A complex of substitutional Be on the Al site and an Al vacancy defect in wurtzite aluminum nitride (charge -1, spin 3/2, about Cs symmetry, nucleus: Al with 4 N at 1.87 to 1.89 Å, 5.02 Å from the atom with the most spin) was studied in r2SCAN on HSE06 geometries (remark: a state with opposed spins is lower; the ground state is unsure; the sign means little, as η is near 1), where its ²⁷Al quadrupolar coupling constant equals -2.81 MHz.
A complex of substitutional N on the O site and substitutional N on the O site in monoclinic InGaZnO4 (IGZO) [P2/m] (Ga and Zn ordered in rows, charge +1, spin 1/2, on the O site with 2 Ga and 2 Zn at a mean 1.99 Å and the O site with 2 Ga and 2 Zn at a mean 1.99 Å, about C2h symmetry, nucleus: In with 6 O at 2.17 to 2.22 Å, 5.34 Å from the atom with the most spin, mean of 4 alike) was studied in PBEsol on HSE06 geometries (remark: the isotropic part lacks core polarization), where its Fermi contact hyperfine parameter a of ¹¹⁵In equals 4.17 MHz and its anisotropic ¹¹⁵In hyperfine interaction constant b (A∥ = a + 2b) equals 0.26 MHz.